Simulation summary

Zn₂Te₃O₇(TeO₃) [Pnma, No. 62]
functional: r2SCAN shifted to the HSE06 gap
a-axis refractive index at 589 nm: 2.19
refractive index for 589 nm light polarised parallel to the b-axis: 2.22
RI at 589 nm (along c): 2.08

Hf-Fe-Ni-Al compound HfFeNiAl [F-43m, No. 216]
functional: r2SCAN
Hf 5d orbital occupancy per atom: 3.2
DOS-weighted average of E − EF over occupied Hf 5d states: -2.71 eV
Fe 3d orbital occupancy per atom: 7.0
DOS-weighted average of E − EF over occupied Fe 3d states: -1.50 eV
Ni 3d orbital occupancy per atom: 8.8
DOS-weighted average of E − EF over occupied Ni 3d states: -2.45 eV